transition-state theory on rev-vdW-DF2//r²SCAN+rVV10 gives tricarbonyl(trimethylenemethane)ruthenium adsorbed on a full inhibitor layer of (dimethylamino)trimethylsilane (bound by SiMe3(NMe2) → SiC5H14N* + ½ H2; 1.9 per nm²), less one molecule per cell, on Cu(110) (clean surface) (1.08 nm² supercell) (remark: not checked against measurements; with estimated vibrations) an activation energy for molecular desorption from the Arrhenius equation at 250 °C of 1.49 eV, a common logarithm of k_des in s⁻¹ for the molecularly adsorbed species leaving intact at 150 °C of 0.3, a common logarithm of k_des in s⁻¹ for the molecularly adsorbed species leaving intact at 250 °C of 3.8 and a common logarithm of k_des in s⁻¹ for the molecularly adsorbed species leaving intact at 350 °C of 6.0.
transition-state theory on rev-vdW-DF2//r²SCAN+rVV10 predicts that the reaction Mo(PhEt)2 → Mo(PhEt)* + PhEt (Mo(PhEt)2 = bis(ethylbenzene)molybdenum) on (101) face of α-cristobalite (SiO2) bearing 4.9 single silanol groups per square nanometer (1.63 nm² periodic slab, gas held at 10 Pa) (remark: this method missed its lab check on sticking probabilities; a lower path may exist; the adsorbed product is no minimum; the products lie above the transition state) has a base-10 logarithm of the per-site net rate in s⁻¹ at 150 °C, assuming no competing reactions of -23.9, a base-10 logarithm of the per-site net rate in s⁻¹ at 250 °C, assuming no competing reactions of -18.6, a base-10 logarithm of the per-site net rate in s⁻¹ at 350 °C, assuming no competing reactions of -15.2 and a base-10 logarithm of the per-site net rate in s⁻¹ at 450 °C, assuming no competing reactions of -13.0.
ωB97M-V//r²SCAN+rVV10 gives the reaction Hf(NMe2)4 → HfC8H24N4(H)* (in which the surface's O-H bond parts, with what it took from the surface in brackets; Hf(NMe2)4 = tetrakis(dimethylamido)hafnium) at a full inhibitor layer of (3-aminopropyl)triethoxysilane (bound by APTES + H* → SiC7H18NO2* + C2H6O; 1.7 per nm²), less one molecule per cell, on OH-terminated amorphous HfO2 (6.7 OH nm⁻²) (1.19 nm² supercell) (remark: not checked against measurements; from a constrained structure, not a true saddle; one patch of a glass that a learned potential made; the reference layer relaxed to a lower form) a transition-state energy relative to the separated reactants of -1.19 eV and an ETS − EIS, with the adsorbed state as initial state (IS) of 0.39 eV.
transition-state theory on optB88-vdW//r²SCAN+rVV10 predicts that the reaction O-H* + Hf(NMe2)4 → O-Hf(NMe2)3* + HNMe2 (Hf(NMe2)4 = tetrakis(dimethylamido)hafnium) at a full inhibitor layer of (dimethylamino)trimethylsilane (bound by SiMe3(NMe2) + H* → SiC3H9* + C2H7N; 3.3 per nm²), less one molecule per cell, on Si0.5Ge0.5(100) with OH on each dimer's Si and H on its Ge, on alternate sides of the row (1.22 nm² periodic slab, gas held at 10 Pa) (remark: not checked against measurements; from a constrained structure, not a true saddle; one random arrangement of the alloy; with estimated vibrations) has a base-10 logarithm of the per-site net rate in s⁻¹ at 150 °C, assuming no competing reactions of 2.2, a base-10 logarithm of the per-site net rate in s⁻¹ at 250 °C, assuming no competing reactions of 0.5 and a base-10 logarithm of the per-site net rate in s⁻¹ at 350 °C, assuming no competing reactions of -0.6.
transition-state theory on optB88-vdW//r²SCAN+rVV10 predicts that the reaction AlHMe2 → C2H6Al* + H* (by C-H scission, on the surface's metal atoms; AlHMe2 = hydridodimethylaluminium) at a full inhibitor layer of aniline (bound by aniline → C6H6N* + ½ H2; 4.5 per nm²) on pristine TiN(100) (1.78 nm² periodic slab, gas held at 10 Pa) (remark: not checked against measurements; an unconfirmed saddle; assumes that the H is carried off; other bonds change too; with estimated vibrations) has a base-10 logarithm of the per-site net rate in s⁻¹ at 150 °C, assuming no competing reactions of -24.6, a base-10 logarithm of the per-site net rate in s⁻¹ at 250 °C, assuming no competing reactions of -20.4 and a base-10 logarithm of the per-site net rate in s⁻¹ at 350 °C, assuming no competing reactions of -17.5.
transition-state theory on optB88-vdW//r²SCAN+rVV10 predicts that the reaction C2H2N3* + H2O → triazole + OH* at a full inhibitor layer of 1,2,4-triazole (bound by triazole + NH2* → C2H2N3* + NH3; 3.4 per nm²) on a-Si3N4 with 4.3 NH2/nm² and 4.3 NH/nm² (1.16 nm² periodic slab, gas held at 10 Pa) (remark: r2SCAN+rVV10 missed its lab check on layers' densities and losses; its edge-sharing tetrahedra may be unusually reactive; one patch of a glass that a learned potential made; the slab has a lower form) has an Ea for desorption of the gaseous product (Arrhenius, 250 °C) of 1.01 eV and a lg(k_des/s⁻¹) for gaseous product desorption, T = 250 °C of 7.0.
transition-state theory on HSE06-D3(BJ)//r²SCAN+rVV10 predicts that the reaction Ru(tmm)(CO)3 → C7H5O3Ru* + H* (by C-H scission, and then H2O leaves to the gas; Ru(tmm)(CO)3 = tricarbonyl(trimethylenemethane)ruthenium) at a full inhibitor layer of aniline (bound by aniline + OH* → C6H6N* + H2O; 3.6 per nm²), less one molecule per cell, on wurtzite CoO(0001) with 5.7 bridging OH per nm² (a model of cobalt's native oxide) (1.40 nm² cell, gas at 10 Pa) (remark: not checked against measurements; other bonds change too; with estimated vibrations) has an Ea for desorption of the gaseous product (Arrhenius, 250 °C) of 0.56 eV and a lg(k_des/s⁻¹) for gaseous product desorption, T = 250 °C of 11.4.
r²SCAN+rVV10 gives the reaction Hf(NMe2)4 → Hf(NMe2)3* + NMe2* (Hf(NMe2)4 = tetrakis(dimethylamido)hafnium) on Ru(10-10) (clean surface) (0.92 nm² supercell) (remark: this method missed its lab check on barriers; crowded by its periodic images; its electronic state is in doubt; r2SCAN+rVV10's magnetism here may be an artefact) an ETS − EIS, with the adsorbed state as initial state (IS) of 0.63 eV.